Simulation summary

| Formula | Symmetry | Theory | Remark | Result |
|---|---|---|---|---|
| Pb₂RuBiO₆ | #225 | MVS | - | calculated band gap 0.00 eV |
| Ba₂SnO₂S₂ | #11 | WC | doubtful: it includes the strain energy of another functional's geometry | energy of formation -1.88 eV/atom |